1. amorphous In-Ga-Zn-O (In:Ga:Zn = 1:4:1), Ga atom (bonded to 5 O; 3.90 Å from the defect) at interstitial H (charge -1; as H on metal; nearest metals Ga at 1.6 Å, Ga at 1.6 Å, Ga at 2.5 Å, Ga at 3.1 Å and Ga at 3.3 Å): DFT (r2SCAN) (remark: such values missed their lab check; a learned potential made the glass; usually not the lowest form at this charge; includes a lasting rearrangement of the glass) ⁷¹Ga quadrupolar coupling constant C_Q 5.8 MHz, quadrupole asymmetry parameter η 0.88
2. amorphous In-Ga-Zn-O (In:Ga:Zn = 1:2:1), O atom (bonded to 2 Ga and 1 Zn; 2.91 Å from the defect) at an O vacancy holding one H (charge -1; as H on metal; the missing O was bonded to 2 In and 1 Ga; nearest metals Zn at 1.6 Å, Ga at 1.7 Å, In at 2.3 Å, In at 2.5 Å and In at 3.7 Å): DFT (r2SCAN) (remark: such values missed their lab check; a learned potential made the glass; metals trap two of the electrons, and in HSE06 such forms are almost never as stable as charge +1) electric quadrupole coupling constant C_Q of the O-17 nucleus -5.13 MHz, quadrupole asymmetry parameter η 0.71
3. pristine Al(111), C atom (bonded to 2 H, O and C; one of 4 alike) of intact adsorbed Si(OEt)4, 0.91 nm⁻² coverage: PBEsol ΔSCF on r²SCAN+rVV10 geometries (remark: not checked against measurements; the hole is probably overscreened in this small cell) core-level C 1s binding-energy shift (relative to C bonded to 2 H, O and C in gaseous Si(OEt)4, after adding the adsorbate-free surface's work function) -0.43 eV
4. RuAl(110)/Pca2_1-Hf0.5Zr0.5O2(001)/RuAl(110) heterostructure under short-circuit boundary conditions, 8 cation layers, ordered alloy, CsCl-structure RuAl lattice-matched to the film, abrupt monodomain, P measured from cubic fluorite, top interface with an extra 1/2 N per outermost cation, polarization directed away from the top interface: RPBE on r²SCAN+rVV10 geometries (remark: not checked against measurements) through-thickness electric field in the film (positive along P, negative against it) -0.3 MV/cm
5. an antiparallel bilayer of HfS2 on ZrS2 sliding from AbC AcB to AbC BaC stacking, sites lettered from the bottom, anions in capitals, strained to a common lattice: optB86b-vdW (remark: not checked against measurements; this method probably binds layers somewhat too strongly) interlayer adhesion energy in AbC AcB stacking 20.86 meV/Å², sliding barrier out of AbC AcB stacking 12.88 meV per unit cell, area-normalized sliding barrier from AbC AcB stacking 1.127 meV/Å², sliding barrier out of AbC BaC stacking 10.55 meV per unit cell
6. the gas-phase oxidative addition MoBr4 + CH4 → MoH(CH3)Br4: PBE0-D3(BJ)//ωB97X-D3(BJ) (remark: the same calculation in ωB97M-V missed its lab check on transition metals' reaction enthalpies) enthalpy of reaction at 298 K 202.1 kJ mol⁻¹
7. rock-salt TiN [Fm-3m]: r²SCAN + Boltzmann transport (remark: this method missed its lab check) electron-phonon resistivity ρ_e-ph at T = 295 K 16.4 μΩ·cm, electron-phonon resistivity ρ_e-ph at T = 373 K 22.2 μΩ·cm
8. (CH3)3CNH2 adsorbed on Rh(111) precovered with 1.9 (Cp) per nm², 1.57 nm² cell: optB88-vdW//rev-vdW-DF2 (remark: the same calculation in rev-vdW-DF2 missed its lab check on clean surfaces) E_ads (negative if bound) -1.36 eV
9. intermetallic VAl3 [No. 139], D0₂₂-type, tensile strain along [001] with all other stress components relaxed: DFT (r2SCAN) (remark: run without spin, though a magnetic state lies lower at the highest stress) lateral strain in the [100] direction at 15% elongation -1.1 %
10. Nb on W's site beside F on S's site in free-standing monolayer 2H-WS2: dielectric-dependent range-separated hybrid r²SCAN (remark: depends on the cell's size; a charge is only barely stable; such values missed their lab check) trap level E_t − E_v (0/+1) 0.06 eV, trap depth E_c − E_t (0/+1) 2.86 eV, absolute (+1/0) transition level (vacuum level = 0) -6.37 eV
11. added Si atom in a-Ni50Zr50, relaxed from the largest voids, site-averaged: PBEsol on r²SCAN geometries (remark: the same calculation in r2SCAN missed its lab check; a learned potential made the glass; single hops understate the barrier to diffusion) lowest single-hop migration barrier 0.77 eV
12. InGaZnO4 (indium gallium zinc oxide) [No. 10], Mg–W defect pair (Mg_Zn–W_In), Ga and Zn ordered in rows, charge +2, spin 1/2, on the In site with 6 O at a mean 2.19 Å, about C1 symmetry, nucleus: O with 1 W at 2.01 Å, 1 Zn at 2.06 Å and 2 In at 2.22 to 2.24 Å, 2.01 Å from the atom with the most spin, the lower in isotropic coupling's size of 2 such: DD-PBE0 on HSE06 geometries (remark: sensitive to the k-mesh) isotropic part of the ¹⁷O hyperfine tensor -3.44 MHz, uniaxial hyperfine constant b of the oxygen-17 nucleus (A∥ = a + 2b) -5.16 MHz, oxygen-17 quadrupole coupling constant (QCC) -0.98 MHz, integrated spin magnetization in the atom's Voronoi volume 0.042 electrons
13. Si [No. 227], Ca interstitial at the 30° Shockley partial dislocation, Burgers vector 1/6⟨112⟩, line along ⟨110⟩, glide plane (111), core structure: glide set, with its core atoms paired along the line, one defect per 15.4 Å of line: DFT (r2SCAN) (remark: not checked against measurements) (+2/+1) transition level above the bulk valence band maximum for the defect in bulk material 0.57 eV
14. Ru(acac)3* ⟶ Ru(acac)2* + acac* over Ru(0001) at a precoverage of 5.7 CO nm⁻², 1.59 nm² cell, acac: acetylacetonate: r²SCAN+rVV10//rev-vdW-DF2 (remark: the same calculation in rev-vdW-DF2 missed its lab check on clean surfaces' barriers; the path may rise further; only an estimate, as no saddle converged) energy barrier for the surface reaction from the adsorbed initial state 1.00 eV
15. the reaction Cu(hfac)2* → Cu(CF3C(O)CC(CF3)O)(hfac)* + H* on Al-terminated θ-CuAl2(001) precovered with 10.9 H per nm², 1.83 nm² cell, hfac: hexafluoroacetylacetonate: harmonic transition-state theory on rev-vdW-DF2 (remark: this method missed its lab check on clean surfaces' barriers; the barrier may be too high, as the path starts above the reactants' lowest state; the surface itself rearranges; the layer rearranges into a higher form than its reference, and a lower one may exist; a lower path, on which other bonds change too, may exist; may be too fast, as any rise to the separated fragments isn't counted; further bonds break past the saddle) log10(reaction probability per collision from the gas) at 300 °C, site blocking by the layer ignored 0.0
16. wurtzite CdS, interstitial Ag: r²SCAN+rVV10 with HSE06 band edges (remark: a lower state may be missing) highest stable charge q 1 e, lowest value of q among the stable charge states 0.00 e
17. H3PO4-assisted Si-O hydrolysis step in aqueous etching of SiO2 (modeled by the SiF3-OSi(OH)F2 cluster), associative pathway, 3 additional explicit waters, etchant concentration 1 mol/L: ωB97M-V/SMD//B3LYP-D4 (remark: this method missed its lab check; in ωB97M-V/SMD it lies below a neighboring minimum, so is no barrier from that side) TS3 free energy referenced to the free reactants (H transfer, 25 °C) 30.6 kJ mol⁻¹
18. the gas-phase protolysis Pt(CH3)3Cp + HBr → Pt(CH3)3Br + CpH: ωB97X-D3(BJ) r(Pt–C) of the reacting bond in the first reactant 2.32 Å, Mayer bond order in reactant 1 of the Pt–C bond involved in the reaction 1.37, net charge on the Pt atom in reactant 1 by Hirshfeld partitioning 0.49 e, R_H–Br (reacting bond in reactant 2) 1.42 Å, Mayer bond order of the reacting H-Br bond in the second reactant 0.99
19. MoN (molybdenum nitride) [No. 62], Mg atom occupying a Mo lattice site: optB86b-vdW on r²SCAN geometries (remark: not checked against measurements; the perfect host can distort, which makes this less sure) solution energy of Mg relative to bulk Mg and bulk Mo -0.67 eV
20. zinc-blende GeSi [F-43m], interstitial N, ordered model, charge +1, no free-carrier scattering: HSE06 (partly with r²SCAN force constants) + T-matrix and Boltzmann transport (remark: the same calculation in r2SCAN missed its lab check on dopants that give free carriers; rough, as its electronic state depends on the k-points; the real, disordered material conducts heat much less well) defect density threshold for 10% suppression of κ_ph at T = 300 K 1.4e+18 cm⁻³, defect density threshold for 50% suppression of κ_ph at T = 300 K 3.3e+19 cm⁻³
21. an O vacancy near the interface of SiO2 on relaxed Si0.25Ge0.75(001), 1.4 Å into the amorphous SiO2 from interface 1, total charge 0, reaction: Si-Si + H2 → Si-H + H-Si: r²SCAN+rVV10 (remark: one path at one site in one model; the reactants have a lower arrangement; not checked against measurements) E_TS − E_IS 2.54 eV
22. adsorbed cyclo-C(CH3)(SiI3)CHCHCHCH on the Si-terminated (210) surface of HfSi (indexed with b < c < a): r²SCAN+rVV10//rev-vdW-DF2 (remark: the same calculation in rev-vdW-DF2 missed its lab check on binding energies; an adsorbate has partly split; some starts fell apart, so it may be short-lived) harmonic ΔG_ads at 200 °C, 10 Pa -0.95 eV, harmonic ΔG_ads at 300 °C, 10 Pa -0.65 eV, harmonic ΔG_ads at 400 °C, 10 Pa -0.35 eV
23. PtSi (platinum silicide) [No. 62], free-standing (010) nanofilm (thickness 1.45 nm), number of atomic layers N = 8: DFT (r2SCAN) electronic density of states at the Fermi energy, N(E_F) 0.310 states/(eV atom)
24. substitutional N on the O site near the interface of SiO2 on the polar faces of GaN, amorphous SiO2 on GaN(000-1) (N face), interface no. 2, 1.2 Å from the interface into the SiO2, site with 2 Si nearest neighbours: hybrid DFT (HSE06) (remark: one site in one model; this method missed its lab check) A_iso(14N) of the atom with the highest spin population, q = 0 38.0 MHz
25. zinc-blende InP [F-43m], O on P's site, charge +1, Td symmetry, local vibrational mode: the only one, 3-fold degenerate, in a phonon gap: DFT (r2SCAN) (remark: its lab check passed, but had no case like this) harmonic wavenumber shift Δν on substituting ¹⁸O for ¹⁶O at the defect's oxygen site -10.7 cm⁻¹
26. amorphous In-Ga-Zn-O (In:Ga:Zn = 2:3:1), O atom (bonded to 1 In and 2 Ga; 3.26 Å from the defect) at an O vacancy (charge 0; the missing O was bonded to 2 In and 2 Ga; nearest metals Ga at 1.6 Å, In at 1.8 Å, In at 2.5 Å, Ga at 2.8 Å and Zn at 2.9 Å): LAK on r²SCAN geometries (remark: such values missed their lab check; a learned potential made the glass) electric quadrupole coupling constant C_Q of the O-17 nucleus 5.37 MHz
27. amorphous oxide of Ga and Zn in the atomic ratio 2:1, O atom (bonded to 1 Ga and 2 Zn; 2.23 Å from the defect) at interstitial H (charge -1; as a hydroxyl; nearest metals Ga at 2.4 Å, Zn at 2.5 Å, Zn at 3.1 Å, Ga at 3.1 Å and Zn at 3.2 Å): LAK on r²SCAN geometries (remark: such values missed their lab check; a learned potential made the glass; it may ionize in a larger cell; metals trap two of the electrons) electric quadrupole coupling constant C_Q of the O-17 nucleus 3.83 MHz
28. clean MgO(100) surface, one impact of a neutral 35 eV Ar atom, incident along the normal, aimed at a point 0.1 Å from the middle of the widest gap between the top atoms, on a line that passes 1.40 Å from O at the top and 1.45 Å from Mg at the top, slab at 0 K, depths below the host's highest atom, negative above it: r²SCAN molecular dynamics (remark: one trajectory, not a mean) nearest-neighbor distance of the projectile at t = 30.1 fs 1.79 Å, nearest-neighbor distance of the projectile at t = 44.3 fs 2.36 Å, nearest-neighbor distance of the projectile at t = 125 fs 1.93 Å, nearest-neighbor distance of the projectile at t = 152.3 fs 2.55 Å, nearest-neighbor distance of the projectile at t = 186 fs 3.48 Å, nearest-neighbor distance of the projectile at t = 207.9 fs 4.10 Å
29. CoFe [Pm-3m], in shear on (112) along [-1-11], other stresses relaxed: DFT-PBEsol effective elastic constant of the slowest sound wave at shear strain γ = 14% 22.9 GPa
30. a C dangling bond (backed by three C) near the interface of SiO2 on diamond(111), 0.9 Å into the diamond from interface 2: DFT (r2SCAN) (remark: one site in one model; the same calculation in HSE06 failed its lab check on Si and SiC) transition level above valence band of diamond (0/-1) 2.66 eV
31. A-La2O3, N–Si defect pair (N_O–Si_La), charge +2, at a 4-fold site of O, C1 symmetry, local vibrational mode: the 4th highest of 5: DFT (r2SCAN) fraction of the mode's kinetic energy localized on the defect's Si atom 0.35, fraction of the mode's kinetic energy on one O atom 1.66 Å from the defect Si atom 0.33, fraction of the mode's kinetic energy on one O atom 1.68 Å from the defect Si atom 0.14, fraction of the mode's kinetic energy on one O atom 1.65 Å from the defect Si atom 0.13, fraction of the mode's kinetic energy localized on the defect's N atom 0.03, angle between the c axis and the displacement of the defect Si atom 46 °
32. interstitial O near the interface of SiO2 on the polar faces of 4H-SiC, 0.6 Å into the amorphous SiO2 from interface 2, the C face, (000-1), of 4H-SiC against SiO2, bonded to 1 C + 2 Si at charge +2, bonded to 2 Si at charge -2: hybrid DFT (HSE06) (remark: one site in one model; this method missed its lab check) thermodynamic charge-state transition energy (0/-2) measured from the valence band top of 4H-SiC 2.92 eV, energy of the 4H-SiC CBM above the 0/-2 transition level 0.22 eV, thermodynamic transition level ε(0/-2) relative to the valence band maximum of amorphous SiO2 5.24 eV, E_c − E(0/-2), amorphous SiO2 2.23 eV